First-principles data

Task: estimate the optB86b-vdW on r2SCAN geometries result for vacancy-assisted Zr migration in Ti2CN (I41/amd, #141) (ordered alloy, substitutional on the Ti site, paired with a Ti vacancy) (remark: not checked against measurements).
Answer: solute–vacancy binding enthalpy at 0 K (positive when the pair is bound) 0.14 eV

Q: What does RPBE on r2SCAN geometries give for vacancy-assisted Cr migration in Ni3Si (Pm-3m, #221) (Ni-site substitutional–vacancy pair, vacancy also on the Ni site) (remark: not checked against measurements)?
A: The solute–vacancy binding enthalpy at 0 K (positive when the pair is bound) is -0.01 eV.

Q: What does RPBE on r2SCAN geometries give for Mg migration by the vacancy mechanism in MoP (P-6m2) (on Mo's site, paired with a vacancy of Mo) (remark: not checked against measurements; a structure wasn't relaxed in its final electronic state)?
A: The solute–vacancy binding enthalpy at 0 K (positive when the pair is bound) is 0.20 eV.

Q: What does r2SCAN meta-GGA give for vacancy-assisted Ga migration in ZrN (Fm-3m, #225) (N-site substitutional–vacancy pair, vacancy also on the N site) (remark: not checked against measurements)?
A: The solute–vacancy binding enthalpy at 0 K (positive when the pair is bound) is 0.18 eV.

Q: What does RPBE on r2SCAN geometries give for vacancy-assisted Cd migration in HfN (Fm-3m, #225) (Hf-site substitutional–vacancy pair, vacancy also on the Hf site) (remark: not checked against measurements)?
A: The solute–vacancy binding enthalpy at 0 K (positive when the pair is bound) is 0.04 eV.

Q: What does optB86b-vdW on r2SCAN geometries give for vacancy-assisted Cd migration in MoN (Pnma, #62) (replacing molybdenum, paired with a molybdenum vacancy, with b < c < a) (remark: not checked against measurements; the perfect host can distort, which makes this less sure; a structure wasn't relaxed in its final electronic state)?
A: The solute–vacancy binding enthalpy at 0 K (positive when the pair is bound) is 0.68 eV.

Task: estimate the optB86b-vdW on r2SCAN geometries result for Os migration by the vacancy mechanism in HfC (Fm-3m) (on Hf's site, paired with a vacancy of Hf) (remark: not checked against measurements).
Answer: solute–vacancy binding enthalpy at 0 K (positive when the pair is bound) 1.37 eV

Task: estimate the PBEsol on r2SCAN geometries result for vacancy-assisted Ir migration in TaN (P-6m2, #187) (Ta-site substitutional–vacancy pair, vacancy also on the Ta site) (remark: not checked against measurements; may not be converged with the cell's size).
Answer: solute–vacancy binding enthalpy at 0 K (positive when the pair is bound) 1.81 eV